Simulation summary

With LAK on r2SCAN geometries, we obtain for an O atom (neighbours Zn at 1.92 Å (which has 4 O), In at 2.05 Å (6 O), Zn at 2.11 Å (4 O), In at 2.22 Å (6 O); 2.54 Å from the defect) at interstitial H (charge 0; as H on metal; nearest metals Zn at 1.7 Å, In at 2.3 Å, In at 2.5 Å, In at 3.1 Å and Zn at 3.2 Å) in amorphous In-Ga-Zn oxide (In:Ga:Zn = 5:1:6) (remark: a learned potential made the glass; the structure isn't a minimum in HSE06; this form is never the stable one in HSE06) an isotropic ¹⁷O hyperfine coupling of -24.0 MHz, a principal ¹⁷O hyperfine value (smallest in size) of -7.5 MHz, a principal ¹⁷O hyperfine value (middle in size) of -7.8 MHz and a principal ¹⁷O hyperfine value (largest in size) of -56.7 MHz.
Calculations on an O atom (neighbours Ga at 1.89 Å (which has 4 O), In at 2.04 Å (5 O), In at 2.06 Å (3 O); 2.52 Å from the defect) at an O vacancy holding one H (charge 0; as H on metal; the missing O was bonded to 4 In; nearest metals In at 2.1 Å, In at 2.1 Å, In at 2.6 Å, In at 2.6 Å and In at 2.9 Å) in amorphous mixed oxide of indium, gallium and zinc in the atomic proportions 3:1:1 with LAK on r2SCAN geometries (remark: not checked against measurements; a learned potential made the glass; it may ionize in a larger cell; this form is never the stable one in HSE06) yield an isotropic ¹⁷O hyperfine coupling of -40.6 MHz, a principal ¹⁷O hyperfine value (smallest in size) of -28.7 MHz, a principal ¹⁷O hyperfine value (middle in size) of -28.8 MHz and a principal ¹⁷O hyperfine value (largest in size) of -64.2 MHz.
Calculations on an O atom (neighbours Zn at 1.93 Å (which has 5 O), Zn at 1.99 Å (4 O), Zn at 2.02 Å (4 O), In at 2.22 Å (4 O); 2.91 Å from the defect) at an O vacancy holding one H (charge 0; as H on metal; the missing O was bonded to 1 In, 2 Ga and 1 Zn; nearest metals Ga at 1.7 Å, In at 1.8 Å, Ga at 2.1 Å, Zn at 2.6 Å and Zn at 3.6 Å) in amorphous mixed oxide of indium, gallium and zinc in the atomic proportions 1:2:1 with LAK on r2SCAN geometries (remark: not checked against measurements; a learned potential made the glass; this form is never the stable one in HSE06) yield an isotropic ¹⁷O hyperfine coupling of -39.3 MHz, a principal ¹⁷O hyperfine value (smallest in size) of -30.4 MHz, a principal ¹⁷O hyperfine value (middle in size) of -30.5 MHz and a principal ¹⁷O hyperfine value (largest in size) of -57.1 MHz.
Calculations on an O atom (neighbours Zn at 1.90 Å (which has 3 O), Ga at 1.92 Å (4 O), Zn at 2.02 Å (4 O); 2.32 Å from the defect) at an O vacancy (charge +1; the missing O was bonded to 1 Ga and 3 Zn; nearest metals Ga at 1.6 Å, Zn at 2.0 Å, Zn at 2.0 Å, Zn at 2.6 Å and Zn at 3.5 Å) in amorphous In-Ga-Zn oxide (In:Ga:Zn = 1:3:6) with HSE06 on r2SCAN geometries (remark: not checked against measurements; a learned potential made the glass; this form is never the stable one in HSE06) yield an isotropic ¹⁷O hyperfine coupling of -49.4 MHz, a principal ¹⁷O hyperfine value (smallest in size) of -38.8 MHz, a principal ¹⁷O hyperfine value (middle in size) of -39.2 MHz and a principal ¹⁷O hyperfine value (largest in size) of -70.0 MHz.
Calculations on an O atom (neighbours Zn at 1.96 Å (which has 3 O), Zn at 2.03 Å (4 O), In at 2.18 Å (6 O), In at 2.37 Å (4 O); 3.49 Å from the defect) at an O vacancy (charge +1; the missing O was bonded to 3 In; nearest metals In at 2.0 Å, In at 2.3 Å, In at 2.4 Å, Ga at 3.3 Å and Ga at 3.7 Å) in amorphous InGaZnO₄ with a low mass density of 4.75 g cm⁻³ with DFT-r2SCAN (remark: not checked against measurements; a learned potential made the glass; this form is never the stable one in HSE06) yield an isotropic ¹⁷O hyperfine coupling of -62.4 MHz, a principal ¹⁷O hyperfine value (smallest in size) of -48.7 MHz, a principal ¹⁷O hyperfine value (middle in size) of -49.0 MHz and a principal ¹⁷O hyperfine value (largest in size) of -89.4 MHz.
Calculations on an O atom (neighbours Zn at 1.86 Å (which has 4 O), Zn at 1.88 Å (3 O), Zn at 1.94 Å (4 O); 3.07 Å from the defect) at an O vacancy (charge +1; the missing O was bonded to 4 Zn; nearest metals Zn at 1.7 Å, Zn at 2.0 Å, Zn at 2.4 Å, Zn at 2.5 Å and Zn at 3.4 Å) in amorphous In-Zn-O with In:Zn = 1:3 with DFT-r2SCAN (remark: not checked against measurements; a learned potential made the glass; this form is never the stable one in HSE06) yield an isotropic ¹⁷O hyperfine coupling of -44.5 MHz, a principal ¹⁷O hyperfine value (smallest in size) of -33.1 MHz, a principal ¹⁷O hyperfine value (middle in size) of -33.5 MHz and a principal ¹⁷O hyperfine value (largest in size) of -67.0 MHz.
Calculations on an O atom (neighbours Ga at 1.84 Å (which has 4 O), Ga at 1.89 Å (3 O), Ga at 1.94 Å (5 O); 2.78 Å from the defect) at an O vacancy (charge +1; the missing O was bonded to 3 Ga; nearest metals Ga at 1.6 Å, Ga at 2.3 Å, Ga at 2.5 Å, Ga at 2.9 Å and Ga at 3.3 Å) in amorphous Ga-Zn-O with Ga:Zn = 5:1 with HSE06 on r2SCAN geometries (remark: not checked against measurements; a learned potential made the glass; it may ionize in a larger cell; this form is never the stable one in HSE06) yield an isotropic ¹⁷O hyperfine coupling of -73.7 MHz, a principal ¹⁷O hyperfine value (smallest in size) of -67.2 MHz, a principal ¹⁷O hyperfine value (middle in size) of -67.7 MHz and a principal ¹⁷O hyperfine value (largest in size) of -86.3 MHz.
With DFT-r2SCAN, we obtain for an O atom (neighbours Ga at 1.83 Å (which has 4 O), Ga at 1.88 Å (3 O), Ga at 1.90 Å (4 O); 3.08 Å from the defect) at an O vacancy holding one H (charge 0; as H on metal; the missing O was bonded to 3 Ga; nearest metals Ga at 1.9 Å, Ga at 1.9 Å, Ga at 2.0 Å, Ga at 3.3 Å and Ga at 3.3 Å) in amorphous mixed oxide of indium, gallium and zinc in the atomic proportions 1:3:2 (remark: not checked against measurements; a learned potential made the glass; it may ionize in a larger cell; this form is never the stable one in HSE06) an isotropic ¹⁷O hyperfine coupling of -83.0 MHz, a principal ¹⁷O hyperfine value (smallest in size) of -74.0 MHz, a principal ¹⁷O hyperfine value (middle in size) of -75.0 MHz and a principal ¹⁷O hyperfine value (largest in size) of -99.0 MHz.
Calculations on an O atom (neighbours Ga at 1.80 Å (which has 4 O), In at 2.12 Å (4 O), Zn at 2.17 Å (4 O), Zn at 2.32 Å (4 O); 2.92 Å from the defect) at an O vacancy (charge +1; the missing O was bonded to 1 In and 2 Zn; nearest metals Zn at 2.0 Å, Zn at 2.3 Å, In at 2.3 Å, Ga at 3.3 Å and Ga at 3.5 Å) in amorphous mixed oxide of indium, gallium and zinc in the atomic proportions 1:1:2 with HSE06 on r2SCAN geometries (remark: not checked against measurements; a learned potential made the glass; it may ionize in a larger cell; this form is never the stable one in HSE06) yield an isotropic ¹⁷O hyperfine coupling of -61.2 MHz, a principal ¹⁷O hyperfine value (smallest in size) of -51.2 MHz, a principal ¹⁷O hyperfine value (middle in size) of -51.3 MHz and a principal ¹⁷O hyperfine value (largest in size) of -81.1 MHz.
Calculations on an O atom (neighbours Ga at 1.83 Å (which has 3 O), Zn at 1.93 Å (4 O), Zn at 1.96 Å (4 O); 2.92 Å from the defect) at an O vacancy (charge +1; the missing O was bonded to 1 Ga and 3 Zn; nearest metals Ga at 2.0 Å, Zn at 2.2 Å, Zn at 2.3 Å, Zn at 2.7 Å and Zn at 3.3 Å) in amorphous Ga-Zn-O with Ga:Zn = 1:2 with LAK on r2SCAN geometries (remark: not checked against measurements; a learned potential made the glass; this form is never the stable one in HSE06) yield an isotropic ¹⁷O hyperfine coupling of -64.5 MHz, a principal ¹⁷O hyperfine value (smallest in size) of -49.3 MHz, a principal ¹⁷O hyperfine value (middle in size) of -49.7 MHz and a principal ¹⁷O hyperfine value (largest in size) of -94.4 MHz.
With HSE06 on r2SCAN geometries, we obtain for an O atom (neighbours Zn at 2.02 Å (which has 4 O), Zn at 2.03 Å (4 O), In at 2.11 Å (3 O), In at 2.38 Å (6 O); 1.67 Å from the defect) at an O vacancy (charge +1; the missing O was bonded to 1 In and 3 Zn; nearest metals Zn at 1.9 Å, Zn at 2.4 Å, In at 2.4 Å, Zn at 2.5 Å and In at 3.3 Å) in amorphous In-Zn-O with In:Zn = 2:1 (remark: not checked against measurements; a learned potential made the glass; this form is never the stable one in HSE06) an isotropic ¹⁷O hyperfine coupling of -64.2 MHz, a principal ¹⁷O hyperfine value (smallest in size) of -46.4 MHz, a principal ¹⁷O hyperfine value (middle in size) of -46.9 MHz and a principal ¹⁷O hyperfine value (largest in size) of -99.4 MHz.
With DFT-r2SCAN, we obtain for an O atom (neighbours Zn at 2.06 Å (which has 4 O), In at 2.11 Å (5 O), In at 2.12 Å (5 O), In at 2.40 Å (6 O); 3.09 Å from the defect) at an O vacancy (charge +1; the missing O was bonded to 3 In and 1 Zn; nearest metals In at 2.1 Å, Zn at 2.2 Å, In at 2.3 Å, In at 2.5 Å and Ga at 3.3 Å) in amorphous mixed oxide of indium, gallium and zinc in the atomic proportions 2:1:1 (remark: not checked against measurements; a learned potential made the glass; it may ionize in a larger cell; this form is never the stable one in HSE06) an isotropic ¹⁷O hyperfine coupling of -56.1 MHz, a principal ¹⁷O hyperfine value (smallest in size) of -49.0 MHz, a principal ¹⁷O hyperfine value (middle in size) of -49.1 MHz and a principal ¹⁷O hyperfine value (largest in size) of -70.3 MHz.